First-principles data

## amorphous InZnO_x (In/Zn = 1/1), O atom (bonded to 3 In; 2.91 Å from the defect) at interstitial H (charge +1; as a hydroxyl; nearest metals In at 2.6 Å, Zn at 2.6 Å, In at 2.6 Å, In at 2.7 Å and In at 3.2 Å)
r2SCAN results
remark: such values missed their lab check; a learned potential made the glass
electric quadrupole coupling constant C_Q of the O-17 nucleus: 5.51 MHz
asymmetry ηQ of the quadrupole coupling tensor: 0.34

## amorphous In-Ga oxide (In:Ga = 1:1), O atom (bonded to 3 Ga; 3.78 Å from the defect) at interstitial H (charge +1; as a hydroxyl; nearest metals Ga at 2.4 Å, Ga at 2.4 Å, In at 2.8 Å, In at 2.9 Å and Ga at 3.0 Å)
HSE06 on r2SCAN geometries results
remark: such values missed their lab check; a learned potential made the glass; includes a lasting rearrangement of the glass
electric quadrupole coupling constant C_Q of the O-17 nucleus: 5.36 MHz

## amorphous form of Ga2O3, O atom (bonded to 3 Ga; 2.59 Å from the defect) at an O vacancy holding one H (charge +1; as H on metal; the missing O was bonded to 3 Ga; nearest metals Ga at 1.8 Å, Ga at 2.2 Å, Ga at 2.3 Å, Ga at 3.1 Å and Ga at 3.6 Å)
HSE06 on r2SCAN geometries results
remark: such values missed their lab check; a learned potential made the glass
electric quadrupole coupling constant C_Q of the O-17 nucleus: 6.49 MHz

## amorphous InGaZnO4, O atom (bonded to 2 In, 1 Ga and 1 Zn; 3.78 Å from the defect) at an O vacancy holding one H (charge -1; as H on metal; the missing O was bonded to 1 In, 2 Ga and 1 Zn; nearest metals Ga at 1.5 Å, Zn at 1.7 Å, In at 2.4 Å, Ga at 2.5 Å and Ga at 2.9 Å)
LAK on r2SCAN geometries results
remark: such values missed their lab check; a learned potential made the glass; it may ionize in a larger cell; metals trap two of the electrons, and in HSE06 such forms are almost never as stable as charge +1
electric quadrupole coupling constant C_Q of the O-17 nucleus: -3.53 MHz

## amorphous GaZnO_x (Ga/Zn = 2/1), O atom (bonded to 2 Ga and 2 Zn; 3.06 Å from the defect) at interstitial H (charge -1; as H on metal; nearest metals Zn at 1.6 Å, Zn at 1.7 Å, Zn at 2.8 Å, Ga at 3.0 Å and Zn at 3.1 Å)
LAK on r2SCAN geometries results
remark: such values missed their lab check; a learned potential made the glass; usually not the lowest form at this charge
electric quadrupole coupling constant C_Q of the O-17 nucleus: -1.41 MHz

## amorphous oxide with a metal composition of In:Ga:Zn = 1:4:1, O atom (bonded to 2 Ga and 1 Zn at 1.82 to 1.98 Å) (the higher in coupling of 2 such), defect-free, melt-quenched sample 3
r2SCAN results
remark: such values missed their lab check; a learned potential made the glass
electric quadrupole coupling constant C_Q of the O-17 nucleus: 5.46 MHz
asymmetry ηQ of the quadrupole coupling tensor: 0.83

## amorphous InZnO_x (In/Zn = 2/1), O atom (bonded to 4 In; to 3 In without the defect; 3.56 Å from the defect) at interstitial H (charge +1; as a hydroxyl; nearest metals In at 2.6 Å, In at 2.7 Å, In at 2.8 Å, In at 2.9 Å and In at 3.0 Å)
HSE06 on r2SCAN geometries results
remark: such values missed their lab check; a learned potential made the glass
electric quadrupole coupling constant C_Q of the O-17 nucleus: 3.55 MHz

## amorphous In-Ga oxide (In:Ga = 2:1), O atom (bonded to 2 In and 1 Ga; 2.77 Å from the defect) at interstitial H (charge -1; as H on metal; nearest metals In at 1.8 Å, In at 2.0 Å, In at 3.0 Å, In at 3.4 Å and Ga at 3.5 Å)
HSE06 on r2SCAN geometries results
remark: such values missed their lab check; a learned potential made the glass; usually not the lowest form at this charge; includes a lasting rearrangement of the glass
electric quadrupole coupling constant C_Q of the O-17 nucleus: 4.78 MHz

## amorphous oxide with a metal composition of In:Ga:Zn = 2:1:3, O atom (bonded to 2 In and 2 Zn; 3.37 Å from the defect) at an O vacancy (charge +2; the missing O was bonded to 2 In and 1 Zn; nearest metals Zn at 2.1 Å, In at 2.4 Å, In at 2.8 Å, Zn at 3.1 Å and Zn at 3.1 Å)
HSE06 on r2SCAN geometries results
remark: such values missed their lab check; a learned potential made the glass; includes a lasting rearrangement of the glass
electric quadrupole coupling constant C_Q of the O-17 nucleus: -3.03 MHz

## amorphous oxide with a metal composition of In:Ga:Zn = 3:1:1, O atom (bonded to 3 In and 1 Zn; 3.36 Å from the defect) at interstitial H (charge -1; as a hydroxyl; nearest metals Zn at 2.6 Å, In at 2.9 Å, In at 2.9 Å, Ga at 3.0 Å and In at 3.1 Å)
r2SCAN results
remark: such values missed their lab check; a learned potential made the glass; it may ionize in a larger cell; metals trap two of the electrons, and in HSE06 such forms are almost never as stable as charge +1
electric quadrupole coupling constant C_Q of the O-17 nucleus: -1.94 MHz
asymmetry ηQ of the quadrupole coupling tensor: 0.11

## amorphous oxide with a metal composition of In:Ga:Zn = 2:1:1, O atom (neighbours In at 2.05 Å (which has 5 O), In at 2.09 Å (6 O), In at 2.29 Å (4 O); 2.26 Å from the defect) at an O vacancy with one H 3.4 Å away (charge -1; as H on metal; the missing O was bonded to 3 In and 1 Zn; the metals nearest to the vacant site are Ga at 1.6 Å, In at 1.7 Å, In at 2.4 Å, Zn at 3.0 Å and In at 3.6 Å)
HSE06 on r2SCAN geometries results
remark: such values missed their lab check; a learned potential made the glass; metals trap two of the electrons, and in HSE06 such forms are almost never as stable as charge +1
electric quadrupole coupling constant C_Q of the O-17 nucleus: 5.92 MHz
asymmetry ηQ of the quadrupole coupling tensor: 0.62

## amorphous In-Zn oxide (In:Zn = 5:1), O atom (bonded to 3 In; 3.52 Å from the defect) at an O vacancy holding one H (charge +1; as H on metal; the missing O was bonded to 3 In; nearest metals In at 2.0 Å, In at 2.0 Å, In at 2.2 Å, Zn at 3.3 Å and In at 3.6 Å)
HSE06 on r2SCAN geometries results
remark: such values missed their lab check; a learned potential made the glass
electric quadrupole coupling constant C_Q of the O-17 nucleus: 3.68 MHz

## amorphous InGaO_x (In/Ga = 1/2), O atom (bonded to 1 In and 2 Ga; 2.69 Å from the defect) at interstitial H (charge -1; as H on metal; nearest metals Ga at 1.5 Å, Ga at 1.9 Å, Ga at 2.8 Å, In at 3.0 Å and Ga at 3.1 Å)
r2SCAN results
remark: such values missed their lab check; a learned potential made the glass; usually not the lowest form at this charge
electric quadrupole coupling constant C_Q of the O-17 nucleus: 5.18 MHz
asymmetry ηQ of the quadrupole coupling tensor: 0.68

## amorphous In-Ga-Zn oxide (In:Ga:Zn = 5:1:6), O atom (bonded to 1 In and 2 Zn; 3.99 Å from the defect) at interstitial H (charge +1; as a hydroxyl; nearest metals Zn at 2.2 Å, In at 2.5 Å, Zn at 2.5 Å, In at 2.5 Å and In at 2.6 Å)
HSE06 on r2SCAN geometries results
remark: such values missed their lab check; a learned potential made the glass
electric quadrupole coupling constant C_Q of the O-17 nucleus: -3.62 MHz

## amorphous GaZnO_x (Ga/Zn = 1/2), O atom (bonded to 1 Ga and 3 Zn; 3.38 Å from the defect) at interstitial H (charge -1; as a hydroxyl; nearest metals Ga at 2.3 Å, Zn at 2.4 Å, Ga at 2.6 Å, Ga at 2.7 Å and Zn at 2.8 Å)
HSE06 on r2SCAN geometries results
remark: such values missed their lab check; a learned potential made the glass; it may ionize in a larger cell; metals trap two of the electrons, and in HSE06 such forms are almost never as stable as charge +1
electric quadrupole coupling constant C_Q of the O-17 nucleus: -2.91 MHz

## amorphous oxide with a metal composition of In:Ga:Zn = 3:1:2, O atom (bonded to 1 Ga and 3 Zn; 3.06 Å from the defect) at an O vacancy holding two H (charge 0; as two H on metals; the missing O was bonded to 2 In, 1 Ga and 1 Zn; nearest metals In at 2.0 Å, In at 2.2 Å, Ga at 2.3 Å, Zn at 2.8 Å and Ga at 3.3 Å)
r2SCAN results
remark: such values missed their lab check; a learned potential made the glass; includes a lasting rearrangement of the glass
electric quadrupole coupling constant C_Q of the O-17 nucleus: -2.58 MHz
asymmetry ηQ of the quadrupole coupling tensor: 0.78

## amorphous oxide with a metal composition of In:Ga:Zn = 1:3:2, O atom (bonded to 1 In, 1 Ga and 1 Zn at 1.85 to 2.05 Å), defect-free, melt-quenched sample 8
r2SCAN results
remark: such values missed their lab check; a learned potential made the glass
electric quadrupole coupling constant C_Q of the O-17 nucleus: 4.97 MHz
asymmetry ηQ of the quadrupole coupling tensor: 0.57

## amorphous InZnO_x (In/Zn = 1/5), O atom (bonded to 2 In and 2 Zn; 2.81 Å from the defect) at an O vacancy holding one H (charge +1; as H on metal; the missing O was bonded to 2 In and 2 Zn; nearest metals Zn at 1.9 Å, In at 2.2 Å, In at 2.4 Å, Zn at 2.7 Å and Zn at 3.6 Å)
r2SCAN results
remark: such values missed their lab check; a learned potential made the glass
electric quadrupole coupling constant C_Q of the O-17 nucleus: -3.25 MHz
asymmetry ηQ of the quadrupole coupling tensor: 0.26

## amorphous InGaO_x (In/Ga = 1/5), O atom (bonded to 3 Ga; 3.16 Å from the defect) at an O vacancy (charge 0; the missing O was bonded to 3 Ga; nearest metals Ga at 1.5 Å, Ga at 1.6 Å, Ga at 2.3 Å, In at 3.5 Å and Ga at 3.7 Å)
r2SCAN results
remark: such values missed their lab check; a learned potential made the glass
electric quadrupole coupling constant C_Q of the O-17 nucleus: 4.59 MHz
asymmetry ηQ of the quadrupole coupling tensor: 0.65

## amorphous Ga-Zn oxide (Ga:Zn = 1:1), O atom (bonded to 1 Ga and 2 Zn; 1.69 Å from the defect) at interstitial H (charge +1; as a hydroxyl; nearest metals Zn at 2.2 Å, Zn at 2.5 Å, Ga at 2.7 Å, Zn at 2.7 Å and Ga at 2.8 Å)
LAK on r2SCAN geometries results
remark: such values missed their lab check; a learned potential made the glass; includes a lasting rearrangement of the glass
electric quadrupole coupling constant C_Q of the O-17 nucleus: -4.00 MHz

## amorphous InZnO_x (In/Zn = 1/2), O atom (bonded to 2 In and 2 Zn; 2.88 Å from the defect) at interstitial H (charge -1; as H on metal; nearest metals Zn at 1.8 Å, In at 2.0 Å, Zn at 2.8 Å, Zn at 3.0 Å and In at 3.0 Å)
HSE06 on r2SCAN geometries results
remark: such values missed their lab check; a learned potential made the glass; usually not the lowest form at this charge
electric quadrupole coupling constant C_Q of the O-17 nucleus: 2.76 MHz

## amorphous In2O3, O atom (bonded to 4 In at 2.14 to 2.29 Å), defect-free, quenched sample 7
r2SCAN results
remark: such values missed their lab check; a learned potential made the glass
electric quadrupole coupling constant C_Q of the O-17 nucleus: 2.82 MHz
asymmetry ηQ of the quadrupole coupling tensor: 0.41

## amorphous oxide with a metal composition of In:Ga:Zn = 2:3:1, O atom (bonded to 1 In and 2 Ga; 3.81 Å from the defect) at interstitial H (charge +1; as a hydroxyl; nearest metals Ga at 2.3 Å, Zn at 2.5 Å, In at 2.6 Å, Ga at 3.0 Å and In at 3.2 Å)
HSE06 on r2SCAN geometries results
remark: such values missed their lab check; a learned potential made the glass
electric quadrupole coupling constant C_Q of the O-17 nucleus: 5.65 MHz

## amorphous oxide with a metal composition of In:Ga:Zn = 2:1:2, O atom (bonded to 2 In, 1 Ga and 1 Zn at 1.93 to 2.20 Å), defect-free, melt-quenched sample 7
HSE06 on r2SCAN geometries results
remark: such values missed their lab check; a learned potential made the glass
electric quadrupole coupling constant C_Q of the O-17 nucleus: -3.53 MHz

## amorphous oxide with a metal composition of In:Ga:Zn = 1:1:4, O atom (of a hydroxyl; neighbours Zn at 1.93 Å (which has 4 O), In at 2.22 Å (7 O); H at 0.965 Å; 0.97 Å from the defect) at interstitial H (charge -1; as a hydroxyl; nearest metals Zn at 2.5 Å, In at 2.6 Å, Zn at 2.9 Å, In at 2.9 Å and Zn at 3.4 Å)
HSE06 on r2SCAN geometries results
remark: such values missed their lab check; a learned potential made the glass; metals trap two of the electrons, and in HSE06 such forms are almost never as stable as charge +1; includes a lasting rearrangement of the glass; the sign means little, as η is near 1
electric quadrupole coupling constant C_Q of the O-17 nucleus: -7.30 MHz
asymmetry ηQ of the quadrupole coupling tensor: 0.98

## amorphous oxide with a metal composition of In:Ga:Zn = 1:2:1, O atom (bonded to 1 In and 2 Ga at 1.84 to 2.26 Å), defect-free, melt-quenched sample 5
r2SCAN results
remark: such values missed their lab check; a learned potential made the glass
electric quadrupole coupling constant C_Q of the O-17 nucleus: 6.03 MHz
asymmetry ηQ of the quadrupole coupling tensor: 0.72

## amorphous InZnO_x (In/Zn = 1/3), O atom (bonded to 1 In and 2 Zn; 2.94 Å from the defect) at an O vacancy with one H 3.9 Å away (charge -1; as H on metal; the missing O was bonded to 1 In and 3 Zn; the metals nearest to the vacant site are Zn at 1.5 Å, Zn at 1.7 Å, Zn at 1.8 Å, Zn at 2.6 Å and Zn at 2.9 Å)
LAK on r2SCAN geometries results
remark: such values missed their lab check; a learned potential made the glass; metals trap two of the electrons, and in HSE06 such forms are almost never as stable as charge +1
electric quadrupole coupling constant C_Q of the O-17 nucleus: 4.90 MHz

## amorphous oxide with a metal composition of In:Ga:Zn = 4:1:1, O atom (bonded to 2 In and 1 Ga; 3.85 Å from the defect) at an O vacancy (charge +2; the missing O was bonded to 4 In; nearest metals In at 2.0 Å, In at 2.6 Å, In at 2.6 Å, In at 2.7 Å and In at 3.6 Å)
r2SCAN results
remark: such values missed their lab check; a learned potential made the glass; includes a lasting rearrangement of the glass
electric quadrupole coupling constant C_Q of the O-17 nucleus: 5.97 MHz
asymmetry ηQ of the quadrupole coupling tensor: 0.44

## amorphous GaZnO_x (Ga/Zn = 1/5), O atom (bonded to 1 Ga and 3 Zn; 2.82 Å from the defect) at an O vacancy with one H 2.6 Å away (charge -1; as H on metal; the missing O was bonded to 1 Ga and 2 Zn; the metals nearest to the vacant site are Zn at 1.4 Å, Zn at 1.5 Å, Zn at 1.8 Å, Ga at 2.5 Å and Zn at 2.9 Å)
LAK on r2SCAN geometries results
remark: such values missed their lab check; a learned potential made the glass; it may ionize in a larger cell; metals trap two of the electrons, and in HSE06 such forms are almost never as stable as charge +1
electric quadrupole coupling constant C_Q of the O-17 nucleus: -2.22 MHz

## amorphous oxide with a metal composition of In:Ga:Zn = 3:2:1, O atom (bonded to 1 In and 2 Ga; 3.52 Å from the defect) at interstitial H (charge -1; as H on metal; nearest metals Zn at 1.7 Å, In at 2.0 Å, Ga at 3.0 Å, In at 3.3 Å and Zn at 3.4 Å)
LAK on r2SCAN geometries results
remark: such values missed their lab check; a learned potential made the glass; usually not the lowest form at this charge; includes a lasting rearrangement of the glass
electric quadrupole coupling constant C_Q of the O-17 nucleus: 4.35 MHz

## amorphous Ga-Zn oxide (Ga:Zn = 5:1), O atom (bonded to 2 Ga and 2 Zn; 2.87 Å from the defect) at interstitial H (charge +1; as a hydroxyl; nearest metals Ga at 2.4 Å, Ga at 2.5 Å, Ga at 2.9 Å, Ga at 3.0 Å and Ga at 3.0 Å)
LAK on r2SCAN geometries results
remark: such values missed their lab check; a learned potential made the glass; the sign means little, as η is near 1
electric quadrupole coupling constant C_Q of the O-17 nucleus: 2.04 MHz

## amorphous oxide with a metal composition of In:Ga:Zn = 1:1:2, O atom (bonded to 2 In, 1 Ga and 1 Zn at 1.88 to 2.61 Å), defect-free, melt-quenched sample 8
HSE06 on r2SCAN geometries results
remark: such values missed their lab check; a learned potential made the glass
electric quadrupole coupling constant C_Q of the O-17 nucleus: 3.22 MHz